compound & system & functional & remark & difference in gas-referenced transition-state energy between the covered and clean surfaces (covered − clean) [eV] \\
\hline
reaction Ru(CH2CHCHCH2)(PhEt)* + O* → Ru(cyclo[C(CH2CH2)CHCHCHCHCH])(CH2CHCHCH2)* + OH* on Ru(10-15) precovered with 5.9 O per nm² & 1.69 nm² cell, PhEt: ethylbenzene & optB88-vdW//rev-vdW-DF2 & the same calculation in rev-vdW-DF2 missed its lab check on clean surfaces' barriers; the layer rearranges into a higher form than its reference, and a lower one may exist; the search may have missed a lower arrangement of the layer; the clean surface's cell may differ in width; the clean surface's value is doubtful; further bonds break past the saddle & 1.93 \\